DFT results

Electrons in Ba3Te2O9 (space group P63/mmc) was studied in HSE06 + SOC, where its 600 K Seebeck coefficient when doped to 1e+18 carriers per cubic centimeter equals -480 μV/K, its 600 K Seebeck coefficient when doped to 1e+19 carriers per cubic centimeter equals -285 μV/K and its 600 K Seebeck coefficient when doped to 1e+20 carriers per cubic centimeter equals -116 μV/K.

Electrons as charge carriers in Yb2CdSb2 (space group Cmc2_1) was studied in HSE06 + SOC, where its 600 K Seebeck coefficient when doped to 1e+18 carriers per cubic centimeter equals -20 μV/K, its 600 K Seebeck coefficient when doped to 1e+19 carriers per cubic centimeter equals -25 μV/K and its 600 K Seebeck coefficient when doped to 1e+20 carriers per cubic centimeter equals -52 μV/K.

Hole transport in C14H26CdN2O12 (space group P-1) was studied in r2SCAN + SOC (remark: The holes are so heavy that they may hop rather than move in bands, which the calculation assumes), where its 600 K Seebeck coefficient when doped to 1e+18 carriers per cubic centimeter equals 821 μV/K, its 600 K Seebeck coefficient when doped to 1e+19 carriers per cubic centimeter equals 623 μV/K, its 600 K Seebeck coefficient when doped to 1e+20 carriers per cubic centimeter equals 424 μV/K and its 600 K Seebeck coefficient when doped to 1e+21 carriers per cubic centimeter equals 224 μV/K.

Hole transport in fergusonite yttrium niobate was studied in r2SCAN + SOC, where its 600 K Seebeck coefficient when doped to 1e+18 carriers per cubic centimeter equals 740 μV/K, its 600 K Seebeck coefficient when doped to 1e+19 carriers per cubic centimeter equals 542 μV/K, its 600 K Seebeck coefficient when doped to 1e+20 carriers per cubic centimeter equals 346 μV/K and its 600 K Seebeck coefficient when doped to 1e+21 carriers per cubic centimeter equals 172 μV/K.